| Crystal | Space group | Method | Remark | Net magnetic moment [μB/atom] |
|---|---|---|---|---|
| La4Bi2O | P4/nmm | r²SCAN+rVV10 | the magnetic order is undecided | 0.21 |